Computed values

Q: What does r2SCAN give for Ca₂NiZn₄Ga₃ (space group P-4m2, #115)?
A: The ρ is 5.58 g/cm3.

Q: What does r2SCAN+U give for Li₂WF₆ (space group P4₂/mnm, #136)?
A: The volume per atom is 11 Å3/atom.

Q: What does r2SCAN give for AuTaS2 (space group P63/mmc)?
A: The Im ε_inter at ħω = 3 eV is 7.2 and the Im ε_inter at ħω = 5 eV is 9.8.

Q: What does HSE06 give for Ca₂PtN₂ (space group I4/mmm, #139)?
A: The size of the largest magnetic moment inside any platinum atomic sphere is 0.59 μB and the size of the largest magnetic moment inside any nitrogen atomic sphere is 0.41 μB.